{"compound": "Mn2RuSi", "space_group": "Pmmm", "method": "DFT (PBEsol)", "remark": "doubtful", "ν_VRH": 0.263, "polycrystalline longitudinal elastic wave velocity vl [km s⁻¹]": 7.058, "speed of sound (shear waves, polycrystal) [km s⁻¹]": 4.003, "Debye temperature from elastic constants [K]": 582.2}
{"compound": "SrYAl4", "space_group": "F-43m", "method": "DFT-LDA", "ν_VRH": 0.207, "polycrystalline longitudinal elastic wave velocity vl [km s⁻¹]": 6.042, "speed of sound (shear waves, polycrystal) [km s⁻¹]": 3.673, "Debye temperature from elastic constants [K]": 440.4}